Simulation summary

We ran LAK on r2SCAN geometries on a Zn atom (bonded to 4 O; 3.55 Å from the defect) at an O vacancy holding two H (charge 0; as two H on metals; the missing O was bonded to 2 Ga and 1 Zn; nearest metals Zn at 1.7 Å, Ga at 2.0 Å, Ga at 2.7 Å, Zn at 2.8 Å and Zn at 3.5 Å) in amorphous InGaZnO4 of low density (5.24 g/cm³) (remark: such values missed their lab check; a learned potential made the glass; includes a lasting rearrangement of the glass) and found that its C_Q(⁶⁷Zn) is -16.5 MHz.